Calculations on gaseous Re(OH)3 (name: trihydroxorhenium) with PBE0-D3(BJ)//ωB97X-D3(BJ) (remark: the singlet is spin-contaminated, so the true gap is probably about twice this) yield a relative electronic energy of the singlet (triplet = 0) of 0.39 eV.